gaseous GeH3(SH) (name: (sulfanyl)germane) was studied in binary-encounter-Bethe (BEB) theory on G0W0 levels//ωB97X-D3(BJ) (remark: not checked against measurements), where its electron energy at the peak of the ionization cross section equals 59 eV.
Within binary-encounter-Bethe (BEB) theory on G0W0 levels//ωB97X-D3(BJ), gaseous GaMe2(SiH3) (name: dimethyl(silyl)gallium) (remark: not checked against measurements) is found to have an electron energy at the peak of the ionization cross section of 66 eV.
gaseous InMe2(iPr) (name: isopropyldimethylindium) was studied in binary-encounter-Bethe (BEB) theory on G0W0 levels//ωB97X-D3(BJ) (remark: not checked against measurements), where its electron energy at the peak of the ionization cross section equals 72 eV.
Within binary-encounter-Bethe (BEB) theory on G0W0 levels//ωB97X-D3(BJ), gaseous PO(OMe)2 (name: dimethoxooxophosphorus) (remark: not checked against measurements) is found to have an electron energy at the peak of the ionization cross section of 84 eV.